DFT results

a Ti$_{6}$Ga$_{2}$C(111) slab in Fm$\bar{3}$m (18.7 Å slab) was studied in DFT-PBEsol, where its density of states within about 0.2 eV of the Fermi level equals 1.279 states/eV per atom, its spin polarisation near the Fermi level equals -2.35 % and its largest spin moment on one atom equals 0.419 μB.
A V$_\text{Sc}^{×}$ center in YSc$_{2}$In$_{3}$N$_{6}$ in P4/mmm (48-atom simulation cell) was studied in DFT-HSE06 (remark: doubtful: the moment doesn't fit the electron count, so bands are partly filled on this k-mesh), where its computed widest gap near the Fermi level equals 1.110 eV, its computed gap between filled and empty levels equals 0.000 eV, its net spin moment of the cell equals 2 μB and its largest spin moment on one atom equals 0.276 μB.